DFT results

hybrid DFT (HSE06) run on orthorhombic BaPd₂Al₅ [Immm] finished: density of states within about 0.4 eV of the Fermi level = 0.285 states/eV per atom
DFT (PBEsol) run on hexagonal SrCu₃Ge₂ [P6₃/mmc], neutral Ge vacancy, periodic cell with 36 atoms finished: density of states within about 0.4 eV of the Fermi level = 0.401 states/eV per atom
r2SCAN+rVV10 run on tetragonal ordered TiMnRhGa₀.₅Al₀.₅ [P-4m2] (remark: doubtful: the run may have ended in a false, metastable or unconverged electronic or spin state) finished: density of states within about 0.4 eV of the Fermi level = 0.909 states/eV per atom, spin polarisation near the Fermi level = -31.08 %, largest spin moment on one atom = 2.987 μB
DFT (LDA) run on AgCuAl3 [P-3m1], Pd substituting for Ag, 1 in 8 finished: density of states within about 0.4 eV of the Fermi level = 0.298 states/eV per atom
DFT (r2SCAN) run on cubic PdNiSb [F-43m] finished: density of states within about 0.4 eV of the Fermi level = 0.625 states/eV per atom
DFT (r2SCAN) run on Sc4PtCu2Ga [R-3m], W substituting for Sc (14-fold site), 1 in 16 finished: density of states within about 0.4 eV of the Fermi level = 0.625 states/eV per atom
DFT (r2SCAN) run on trigonal TaWMo₂P₄ [P3m1], C-for-P substitution (next to 3 Mo and 3 Ta), 1-in-16 replacement finished: density of states within about 0.4 eV of the Fermi level = 0.370 states/eV per atom
HISS run on Nb3MoS7Se [R3m], neutral Nb vacancy (site 3 of 3), 36-atom cell finished: density of states within about 0.4 eV of the Fermi level = 0.398 states/eV per atom
DFT (PBEsol) run on tetragonal Ca₄InSb [P4/mmm], neutral In vacancy, periodic cell with 24 atoms finished: density of states within about 0.4 eV of the Fermi level = 0.577 states/eV per atom
vdW-DF-C09 run on orthorhombic Ta₇Nb₅ [Cmmm], Mo-for-Nb substitution (site 3 of 3), 1-in-10 replacement finished: density of states within about 0.4 eV of the Fermi level = 1.327 states/eV per atom
DFT (PBEsol) run on tetragonal PtAgCu₆ [P4/mmm], Li-for-Ag substitution, 1-in-4 replacement finished: density of states within about 0.4 eV of the Fermi level = 0.298 states/eV per atom
HSE06+D3(BJ) run on monoclinic MoReS₃Se [Cm] finished: density of states within about 0.4 eV of the Fermi level = 0.327 states/eV per atom
hybrid DFT (HSE06) run on monoclinic Ni₇Al₃ [C2/m] finished: density of states within about 0.4 eV of the Fermi level = 0.402 states/eV per atom
DFT (PBEsol) run on monoclinic HfLi₄Hg [C2/m] finished: density of states within about 0.4 eV of the Fermi level = 0.587 states/eV per atom, shear modulus (Hill average) = 13.11 GPa, Young's modulus (Hill average) = 34.67 GPa, highest zone-centre vibration of the computed cell = 392.9 cm⁻¹, Poisson's ratio (Hill average) = 0.322, longitudinal speed of sound in a polycrystal = 2.834 km/s
DFT (r2SCAN) run on Ba3Au4 [R-3], Cu substituting for Au (site 1 of 3), 1 in 16 finished: density of states within about 0.4 eV of the Fermi level = 0.567 states/eV per atom
DFT (r2SCAN) run on hexagonal Y₄ZnN₃ [P6₃/mmc], neutral N vacancy (site 1 of 2), periodic cell with 48 atoms finished: density of states within about 0.4 eV of the Fermi level = 0.439 states/eV per atom
r2SCAN+rVV10 run on SrPt5 [P6/mmm], Co substituting for Pt (6-fold site), 1 in 30 finished: density of states within about 0.4 eV of the Fermi level = 0.685 states/eV per atom, spin polarisation near the Fermi level = -7.98 %, largest spin moment on one atom = 2.116 μB
HSE12s run on monoclinic Hf₂ZrCN₂ [C2/m], H-for-N substitution, 1-in-10 replacement finished: density of states within about 0.4 eV of the Fermi level = 0.235 states/eV per atom
DFT (PBEsol) run on Ag2ZnIn [I4/mmm], Au substituting for Ag, 1 in 16 finished: density of states within about 0.4 eV of the Fermi level = 0.283 states/eV per atom
DFT (r2SCAN) run on orthorhombic W₂AlGe₃ [Amm2] finished: density of states within about 0.4 eV of the Fermi level = 0.314 states/eV per atom, energy of mixing from WGe2 and WAl2 in the I4/mmm structure = -74.10 meV/atom
hybrid DFT (HSE06) run on cubic IrNi₇ [Fm-3m], Ru-for-Ir substitution, 1-in-4 replacement (remark: doubtful: the cell isn't fully relaxed) finished: density of states within about 0.4 eV of the Fermi level = 0.390 states/eV per atom, spin polarisation near the Fermi level = -57.23 %, net spin moment of the cell = 31.8 μB, largest spin moment on one atom = 1.812 μB
r2SCAN+D3(BJ)-ATM run on Zr3In [I4/mmm], neutral In-on-Zr antisite (site 1 of 2), 36-atom cell finished: density of states within about 0.4 eV of the Fermi level = 0.880 states/eV per atom
DFT (LDA) run on AgGa2Se4 [P-42m], Li substituting for Ag, 1 in 4 finished: density of states within about 0.4 eV of the Fermi level = 0.419 states/eV per atom
SCAN+rVV10 run on NiAs-type PtSn [P6₃/mmc] finished: density of states within about 0.4 eV of the Fermi level = 0.334 states/eV per atom